First-principles data

Task: estimate the r²SCAN result for tetragonal Mg₂Pt₄CuSi₃ (space group P4̄m2, No. 115).
Answer: density of states at the Fermi energy including spin-orbit interaction 0.31 per eV per atom and cohesive energy E_c including the spin-orbit interaction 4.81 eV per atom

Q: What does r²SCAN give for monoclinic UFeGe?
A: The density of states at the Fermi energy including spin-orbit interaction is 0.65 per eV per atom.

Q: What does r2SCAN+U give for trigonal PbNiOsO₆ (space group P312, No. 149)?
A: The density of states at the Fermi energy including spin-orbit interaction is 0.11 per eV per atom.

Q: What does r²SCAN give for orthorhombic TiTa₂Ir (space group Ama2, No. 40)?
A: The density of states at the Fermi energy including spin-orbit interaction is 0.62 per eV per atom and the cohesive energy E_c including the spin-orbit interaction is 7.12 eV per atom.

Task: estimate the r2SCAN+rVV10 result for RbAgPuTe2S (space group P21/m).
Answer: density of states at the Fermi energy including spin-orbit interaction 0.59 per eV per atom

Task: estimate the r²SCAN result for tetragonal Li₂CeSbSe₄ (space group I4̄m2, No. 119).
Answer: density of states at the Fermi energy including spin-orbit interaction 0.33 per eV per atom

Q: What does r²SCAN give for Ag2BiV3S6 (space group P-62m)?
A: The density of states at the Fermi energy including spin-orbit interaction is 0.42 per eV per atom.

Task: estimate the r²SCAN result for monoclinic Ba₈SrPt₄ (space group C2/m, No. 12).
Answer: density of states at the Fermi energy including spin-orbit interaction 0.53 per eV per atom

Q: What does r²SCAN give for trigonal Ti₃Fe₈Pt (space group P3m1, No. 156)?
A: The density of states at the Fermi energy including spin-orbit interaction is 0.75 per eV per atom and the cohesive energy E_c including the spin-orbit interaction is 4.88 eV per atom.

Q: What does r²SCAN give for orthorhombic Ta₆W₅Mn (space group Immm, No. 71)?
A: The density of states at the Fermi energy including spin-orbit interaction is 0.66 per eV per atom and the cohesive energy E_c including the spin-orbit interaction is 7.26 eV per atom.

Q: What does r²SCAN give for orthorhombic LaIrCuGa₅ (space group Imm2, No. 44)?
A: The density of states at the Fermi energy including spin-orbit interaction is 0.35 per eV per atom.

Q: What does r²SCAN give for hP12-WB2 (space group P63/mmc)?
A: The density of states at the Fermi energy including spin-orbit interaction is 0.25 per eV per atom and the cohesive energy E_c including the spin-orbit interaction is 6.97 eV per atom.

Q: What does r²SCAN give for monoclinic PdAg₆Au₅ (space group C2/m, No. 12)?
A: The density of states at the Fermi energy including spin-orbit interaction is 0.27 per eV per atom.

Task: estimate the r²SCAN result for tetragonal Sc₂MgIr₄In (space group P4/mmm, No. 123).
Answer: density of states at the Fermi energy including spin-orbit interaction 0.29 per eV per atom

Task: estimate the r²SCAN result for monoclinic RuIrTe₄ (space group P2₁/c, No. 14).
Answer: density of states at the Fermi energy including spin-orbit interaction 0.66 per eV per atom

Q: What does r2SCAN+rVV10 give for tetragonal Pa₂NiBi₄ (space group P4̄m2, No. 115)?
A: The density of states at the Fermi energy including spin-orbit interaction is 1.35 per eV per atom.